DFT results

O atom in an interstitial site of the asymmetric 77° (9 -5 -4 -3)/(-3 8 -5 -7) GB in hcp Ru, rank 98 among 116 sites, lowest MLIP energy first, solute density 1.09 nm⁻² by r²SCAN (remark: not checked against measurements; may depend on the cell's size) -> segregation energy from its most stable site in bulk Ru (negative if bound) -0.23 eV